{"formula": "gaseous Sc(SiBrCl2)Br2", "xc": "ωB97X-D3(BJ)", "μ [D]": 1.51}